Crystal, Space group, Case, Method, Remark, Harmonic wavenumber ν̃ [cm^-1], Harmonic vibrational frequency with the defect's ¹⁴N replaced by ¹⁵N [cm^-1], Harmonic LVM frequency with one ¹⁶O located 1.44 Å from the defect N replaced by ¹⁸O [cm^-1]
monoclinic HfO2, P21/c, "Nb on Hf's site next to interstitial N, charge +2, C1 symmetry, local vibrational mode: the only one", DFT-r2SCAN, "its lab check passed, but had no case like this", 905, 890, 890